Computed values

crystal & case & theory & remark & Δ$_{r}$E for separately adsorbed species [eV] \\
\hline
BBB(a) → B2(a) + B(a) on the Mo(110) facet & - & rev-vdW-DF2 & not checked against measurements & 0.69 \\
reaction Ru(chd)* → Ru(cyclo[CH2CHCHCHCHCH])* + H* on Ru(10-15) & chd: 1,3-cyclohexadiene & RPBE//rev-vdW-DF2 & this method puts whole depositions too far uphill & -0.41 \\